Simulation summary

Ca2NH [R-3m], (11-20) surface, 14.1 Å film | HSE06 | conduction band minimum below the vacuum level 1.32 eV